First-principles data

[LAK on r2SCAN geometries] low-density a-InGaZnO4 model with ρ = 4.75 g·cm⁻³, Zn atom (neighbours O at 1.91, 1.93, 2.00 and 2.02 Å; nearest metal Ga at 2.75 Å; 4.55 Å from the defect) at an O vacancy (charge +1; the missing O was bonded to 2 In and 1 Ga; nearest metals Ga at 1.8 Å, In at 2.1 Å, Zn at 3.3 Å, In at 3.5 Å and In at 3.7 Å) (remark: not checked against measurements; a learned potential made the glass; the isotropic part lacks core polarization; this form is never the stable one in HSE06): A_iso(⁶⁷Zn) = 16.5 MHz, ⁶⁷Zn HFC tensor principal value of least magnitude = 14.8 MHz, ⁶⁷Zn HFC tensor principal value of intermediate magnitude = 16.2 MHz, ⁶⁷Zn HFC tensor principal value of greatest magnitude = 18.6 MHz
[rev-vdW-DF2] Al/Ir-terminated IrAl(110) with adsorbed IrI: net charge of the adsorbed species by Bader analysis = -1.18 e, adsorbate-induced work function change, one adsorbate per 1.02 nm² = 0.16 eV, top harmonic vibrational frequency of the adsorbed species = 225 cm^-1
[r2SCAN+rVV10//rev-vdW-DF2] WOCl3_ads on tungsten (110) (remark: the same calculation in rev-vdW-DF2 missed its lab check on binding energies): G_ads (harmonic), 10 Pa, 200 °C = -3.89 eV, G_ads (harmonic), 10 Pa, 300 °C = -3.58 eV, G_ads (harmonic), 10 Pa, 400 °C = -3.28 eV
[ωB97M-V//r2SCAN+rVV10] MeOH adsorbed on bare MgO(100), coverage 0.71 per nm², intact: E_slab+ads − E_slab − E_ads,free = -0.67 eV
[hybrid DFT (HSE06)] β-N4Si3, Pt(Si), charge -1, spin 1/2, about C1 symmetry, nucleus: Si with 4 N at 1.66 to 1.75 Å, 3.18 Å from the atom with the most spin, mean of 2 alike (remark: the isotropic part lacks core polarization): smallest-magnitude principal value of the ²⁹Si hyperfine tensor = 7.64 MHz, median-magnitude eigenvalue of A(²⁹Si) = 10.6 MHz, largest-magnitude principal component of A(²⁹Si) = 11.5 MHz
[ωB97M-V//ωB97X-D3(BJ)] the gas-phase dissociative ionization e⁻ + AlH3(AsH3) → AlH2(AsH3)⁺ + H + 2 e⁻ (remark: not checked against measurements): thermodynamic energy threshold E_thr at 0 K = 9.50 eV
[PBEsol on r2SCAN geometries] lead interstitial in hydrogenated SiCN glass, 39 at.% hydrogen, charge +1, Fermi level at mid-gap, mean over cells' lowest sites (remark: not checked against measurements; the glass is a bond-switching model; charge or spin leaves the guest in some cells): formation energy in the Pb-rich limit (bulk Pb reference) = 2.43 eV, solution energy with a gas-phase Pb atom as reference = -0.92 eV
[HSE06 ΔSCF on r2SCAN+rVV10 geometries] hydroxylated monoclinic HfO2(-111), with 2.3 terminal OH, 2.3 bridging OH and 2.3 H2O per nm², O atom (in C2H3O2; bonded to C, and to Hf of the surface) of reacted acetic acid (split into C2H3O2 (on Hf) and H (on O)), coverage 0.76 per nm² (remark: not checked against measurements; other products may be lower): ΔBE(O 1s) vs. O bonded to C in AcOH(g) = -1.61 eV
[PBEsol (partly with r2SCAN force constants) + T-matrix and Boltzmann transport] InP, Ni(i), neutral, 1e20 defects/cm³ (remark: the same calculation in r2SCAN missed its lab check): lattice thermal conductivity κ_L at 200 K = 27.7 W m-1 K-1, lattice thermal conductivity κ_L at 400 K = 15.2 W m-1 K-1, lattice thermal conductivity κ_L at 600 K = 10.5 W m-1 K-1
[r2SCAN+rVV10] bare Ru(0001), inhibitor layer of methoxytrimethylsilane (bound by SiMe3(OMe) → SiC4H11O* + ½ H2), 1.57 nm² cell, 0.6 molecules per nm²: work function = 4.23 eV
[B2GP-PLYP-D3(BJ)//ωB97X-D3(BJ)] gaseous IrOCl, name: chlorooxoiridium (remark: not checked against measurements): vertical electron affinity (VEA) = 2.20 eV
[DFT (r2SCAN)] GaAs (F-43m) with Si on 3.7% of the As sites (8.1×10²⁰ cm⁻³), periodic array of neutral dopants, at the undoped r2SCAN lattice, no spin-orbit coupling (remark: the same calculation in HSE06 missed its lab check): theoretical Δ(E_C − E_V) of the pristine host with the same density p of jellium-compensated holes = 0.007 eV, increase in the optical gap ΔE_g,opt (undoped host, equal hole density in jellium) = 0.477 eV, optical effective mass of the undoped host with the same number of holes in a jellium background = 0.415 m₀, unscreened plasma energy of the pristine host with as many holes and a uniform compensating background charge = 1.64 eV
[r2SCAN-D4//ωB97X-D3(BJ)] gaseous ZnMe(hfac), name: (hexafluoroacetylacetonato)(methyl)zinc (remark: not checked against measurements): first vertical ionization energy = 9.73 eV, adiabatic ionization potential = 9.51 eV, vertical electron affinity (VEA) = 1.28 eV, electron affinity (adiabatic) = 1.88 eV, vertical photodetachment energy of the anion = 2.20 eV
[transition-state theory on r2SCAN+rVV10] Cu2O(100) slab with 5.6 bridge-bonded OH per nm² (native Cu oxide model), HfCl4 adsorbed on a full inhibitor layer of butylphosphonic acid (bound by BuPO3H2 + OH* → PC4H10O3* + H2O; 5.6 per nm²), 1.43 nm² cell, gas at 10 Pa (remark: not checked against measurements; with estimated vibrations): log10(equilibrium coverage) of the molecularly adsorbed species at 250 °C, as a fraction of sites and with reactions neglected = -10.3
[scalar-relativistic r2SCAN] an isolated pair of neutral Mn and Ga atoms, lowest electronic state found, the interaction energy over the bare nuclei's repulsion (remark: not checked against measurements): ratio of the interatomic potential to the unscreened nuclear Coulomb repulsion at 1.2 Å = 0.00413, ratio of the interatomic potential to the unscreened nuclear Coulomb repulsion at 1.3 Å = 0.00282, ratio of the interatomic potential to the unscreened nuclear Coulomb repulsion at 1.4 Å = 0.00189, ratio of the interatomic potential to the unscreened nuclear Coulomb repulsion at 1.5 Å = 0.00125, ratio of the interatomic potential to the unscreened nuclear Coulomb repulsion at 1.6 Å = 0.000794, ratio of the interatomic potential to the unscreened nuclear Coulomb repulsion at 1.8 Å = 0.000245
[hybrid DFT (HSE06)] an O vacancy near the interface of orthorhombic Hf0.5Zr0.5O2(100) on amorphous SiO2, 3.3 Å into the amorphous SiO2 from interface 2, at a site bonded to 2 Si (remark: one site in one model): integrated spin density in charge state +1 = 1 μB, minimum silicon–silicon separation across the vacancy in the +1 charge state = 2.99 Å, maximum Hirshfeld spin moment on a single atom (Si), charge state +1 = 0.33 μB
[rev-vdW-DF2//r2SCAN+rVV10] MgCp2 adsorbed on α-cristobalite SiO2(101) with 4.9 single silanols per nm², coverage 0.61 per nm², intact (remark: the same calculation in r2SCAN+rVV10 missed its lab check; partly dissociated, with a bond stretched by over 18%): E_slab+ads − E_slab − E_ads,free = -0.74 eV
[DD-PBE0] interstitial O in non-crystalline Ga-Zn oxide of metal ratio Ga:Zn = 5:1, at a site where it rests at charge 0 as a peroxide ion, with O bonded to Ga at 1.94 Å, Ga at 2.03 Å, and O bonded to Ga at 1.91 Å, Ga at 2.08 Å (remark: a learned potential made the glass; not checked against measurements, and a related check on crystals missed; a single hole may be bound too weakly; one site in one model; a lower form of another sort isn't counted): correlation energy U = -1.02 eV
[a mean-field microkinetic model on r2SCAN+rVV10//rev-vdW-DF2 (worse than guessing on published processes)] ABC-type thermal ALD of Rh on Rh(111) (A = RhH(CO)4, B = NH3, C = H2), doses: 10 Pa for 2 s then 100 Pa for 10 s then 100 Pa for 10 s, with 5 s purges (remark: this model missed its lab check; the model has no sink for the precursor's carbon, so any that stays limits growth; the slab's lower magnetic state isn't used): ALD window start temperature (temperature scan 50 to 400 °C) = 75 °C
[DFT (r2SCAN)] amorphous InGaZnO_x (In/Ga/Zn molar ratio 3/1/1), In atom (neighbours O at 2.10, 2.18, 2.20 and 2.21 Å; nearest metal In at 3.09 Å; 1.87 Å from the defect) with the most spin in its sphere at an O vacancy (charge +1; the missing O was bonded to 3 In; nearest metals In at 1.9 Å, In at 2.1 Å, In at 2.7 Å, Zn at 3.2 Å and In at 3.6 Å) (remark: not checked against measurements; a learned potential made the glass; this method's Ga and In couplings were 30 to 70% too small in two measured radicals; the isotropic part lacks core polarization; this form is never the stable one in HSE06): ¹¹⁵In Fermi contact hyperfine coupling = 2067 MHz, smallest-magnitude principal value of the ¹¹⁵In hyperfine tensor = 1992 MHz, ¹¹⁵In hyperfine coupling tensor principal component (intermediate in magnitude) = 1993 MHz, strongest principal hyperfine coupling to the indium-115 nucleus = 2217 MHz
[TASK] missing O atom with Cl added, near the boundary of amorphous HfO2 on amorphous In2O3, 2.4 Å into the amorphous In2O3 from interface 1 (remark: one site in one model; the glass itself may hold the carrier; includes a wider rearrangement of the stack; the same calculation in HSE06 missed its lab check): thermodynamic charge-state transition energy (+3/+1) measured from the valence band top of amorphous In2O3 = 0.13 eV
[optB88-vdW//rev-vdW-DF2] SiCl3N(C(CH3)(NCH(CH3)2))(CH(CH3)2) on a CoSi2(110) surface with Co and Si atoms in its terminating layer (remark: the same calculation in rev-vdW-DF2 missed its lab check on binding energies; a lower, chelated state may have been missed): G_ads (harmonic), 10 Pa, 200 °C = 0.70 eV, G_ads (harmonic), 10 Pa, 300 °C = 0.99 eV, G_ads (harmonic), 10 Pa, 400 °C = 1.28 eV
[DFT (r2SCAN)] tetragonal (P42/nmc) ZrO2 with Al on 12.5% of the cation sites and compensating vacancies on 3.12% of the O sites, with the dopants filling adjacent cation planes in turn, normal to the polar phase's a axis, stress-free, Zr28Al4O62 cell (remark: the same calculation in r2SCAN+rVV10 missed its lab check; the tetragonal cell is distorted, and is tetragonal only on average): average clamped static dielectric constant = 36.3, ε_min^S (static, smallest principal value) = 18.6, intermediate principal static dielectric constant (strain-clamped) = 41.4, largest principal static dielectric constant at fixed strain = 48.8
[scalar-relativistic r2SCAN] isolated P⁰–Mo⁰ atom pair, lowest electronic state found: energy of the second-lowest electron configuration found relative to the lowest at r = 0.7 Å = 0.43 eV, energy of the second-lowest electron configuration found relative to the lowest at r = 0.8 Å = 0.57 eV, energy of the second-lowest electron configuration found relative to the lowest at r = 0.9 Å = 0.15 eV, energy of the second-lowest electron configuration found relative to the lowest at r = 1 Å = 0.96 eV, energy of the second-lowest electron configuration found relative to the lowest at r = 1.1 Å = 0.22 eV, energy of the second-lowest electron configuration found relative to the lowest at r = 1.2 Å = 0.61 eV
[rev-vdW-DF2] 3-layer stack of BN in Ab Bc Cb stacking, sites lettered from the bottom, anions in capitals (remark: not checked against measurements): theoretical energy band gap = 4.20 eV
[r2SCAN-D4//ωB97X-D3(BJ)] free-electron attachment to vapor-phase CuCl(OH2) releasing one chlorine atom and leaving Cu(OH2)⁻ as a loosely bound adduct of its fragments (remark: not checked against measurements): thermodynamic energy threshold E_thr at 0 K = 3.40 eV
[r2SCAN-D4//ωB97X-D3(BJ)] gas-phase reaction MoCl5 + C6H5OH → Mo(OC6H5)Cl4 + HCl, second reactant: a molecular model of a phenolic hydroxyl; surface modeled: an oxidised carbon mask, or a resist (remark: not checked against measurements): enthalpy barrier at 298 K with respect to the free reactants on the doublet potential energy surface = -5.7 kJ/mol
[RPBE on rescaled PBEsol geometries] MoSi2, (530) face, C11b structure, unreconstructed, vicinal to (110) (remark: not checked against measurements): γ_surf = 2.18 J/m2
[r2SCAN+rVV10] La-doped wurtzite Ga0.75Sc0.25N with La on 16.7% of cation sites, stress-free, one quasi-random Ga28Sc12La8N48 cell, single domain (remark: not checked against measurements): piezoelectric coefficient e33 = 1.69 C/m², piezoelectric coefficient e31 = -0.59 C/m², piezoelectric coefficient e15 = -0.48 C/m², effective piezoelectric stress coefficient e31,f of a clamped film = -1.49 C/m²
[DFT (r2SCAN)] amorphous In-Ga mixed oxide with a molar In-to-Ga ratio of 1:1, H atom (neighbours Ga at 1.61 Å (which has 3 O), Ga at 2.00 Å (5 O); nearest O at 2.53 and 2.54 Å) at an O vacancy holding one H (charge 0; as H on metal; the missing O was bonded to 3 Ga; nearest metals Ga at 1.8 Å, In at 2.0 Å, Ga at 2.7 Å, Ga at 3.3 Å and Ga at 3.4 Å) (remark: a learned potential made the glass; this form is never the stable one in HSE06): s-orbital spin population in the atom's PAW sphere = 0.010 electrons
[PBEsol (partly with r2SCAN force constants) + T-matrix and Boltzmann transport] rutile SnO2 (P42/mnm), Li on Sn's site, charge -3, no free-carrier scattering, 1e20 defects/cm³ (remark: the same calculation in r2SCAN missed its lab check on dopants that give free carriers; the defect's scattering is probably a little low): mean phonon-defect scattering rate τ⁻¹ at a frequency of 1.5 THz = 3.6 ns⁻¹, mean phonon-defect scattering rate τ⁻¹ at a frequency of 2 THz = 12 ns⁻¹, mean phonon-defect scattering rate τ⁻¹ at a frequency of 3 THz = 78 ns⁻¹, mean phonon-defect scattering rate τ⁻¹ at a frequency of 4 THz = 100 ns⁻¹, mean phonon-defect scattering rate τ⁻¹ at a frequency of 6 THz = 150 ns⁻¹, mean phonon-defect scattering rate τ⁻¹ at a frequency of 8 THz = 120 ns⁻¹
[rev-vdW-DF2] vanadium on W's site in free-standing monolayer 2H-WS2: thermodynamically stable charge state with the Fermi level at mid-gap = -1 e